Simulation summary

reaction W(O)H(g) + e⁻ → WO⁻(g) + H(g) by ωB97M-V//ωB97X-D3(BJ) (remark: not checked against measurements) => 0 K thermochemical threshold energy 1.68 eV
near-interface Si dangling bond (back bonds: 2 Si, 1 O) in a Hf0.5Zr0.5O2/SiO2/Si(001) stack, 0.5 Å into the Si from interface 4, the lower (001) face of Si against SiO2, total charge 0, reaction: Si• + H2 → Si-H + H by LC-ωPBE (remark: one path at one site in one model; the released atom ends up bonded, not free; the same calculation in HSE06 missed its lab check) => E_IS − E(DB⁰) − E(H2, gas) -0.10 eV, transition-state energy relative to the isolated neutral dangling bond and gas-phase H2 0.84 eV, energy of the final state with respect to the neutral dangling bond plus free H2 -0.62 eV, ΔE_rxn (separated reactants → separated products) 0.79 eV
pristine tungsten (110) substrate, surface W atom (bonded to 10 W, and to C of the adsorbate; level with the adsorbate-free surface's top heavy atom) beside intact adsorbed EtCOOH, adsorbate coverage of 0.88 per nm² by r2SCAN ΔSCF on r2SCAN+rVV10 geometries (remark: its lab check passed, but had no case like this) => W 4f7/2 XPS peak position on a Fermi-referenced binding-energy scale calibrated with one measured line 31.11 eV, W 4f7/2 BE shift from the substrate signal -0.28 eV, initial-state contribution to the substrate-referenced tungsten 4f7/2 binding-energy shift -0.12 eV, W 4f7/2 final-state shift vs. the substrate line -0.16 eV
C2H2 adsorbed on the Al/Sc-terminated Al3Sc(111) surface by detailed balance with unit sticking on optB88-vdW//rev-vdW-DF2 (remark: the same calculation in rev-vdW-DF2 missed its lab check on binding energies) => log10 k_des(200 °C) in s⁻¹ -7.7, log10 k_des(300 °C) in s⁻¹ -3.5, log10 k_des(400 °C) in s⁻¹ -0.5